First-principles data

With HSE12, we obtain for Mn2Fe4Al3In3 (space group I4/mmm) (remark: doubtful: it relaxed to a cell whose proportions differ from the given one's by over 8%) a magnetic moment per atom of 1.65 μ_B/atom. With HSE06, we obtain for cubic CsO4Cl (space group F-43m) a minimum optical phonon frequency ω_min at the Γ point (imaginary modes negative) of 29.15 cm⁻¹.